Calculated properties

crystal & space group & case & theory & ΔE$_{sub}$ [eV] \\
\hline
wurtzite ZnTe & P63mc & Ta substituting for Zn, 1 in 18 & DFT-PBEsol & 3.66 \\